Computed values

formula	symmetry	functional	remark	highest zone-center phonon frequency [cm-1]
Ca2CdPBi	Cmc2_1	MACE-MPA-0 (machine-learned potential)	without LO-TO splitting	235
MgHg2O3	Cmc2_1	r2SCAN	without LO-TO splitting	574
Sn2Zn2SeTe3	Cmmm	PET-OMAD-S (machine-learned potential)	without LO-TO splitting	144
SrLi2Cu	Cmcm	PET-OMat-S (machine-learned potential)	without LO-TO splitting	340